Cs5GdS4 (space group I222) | PBE | ΔE_f: -1.3 eV per atom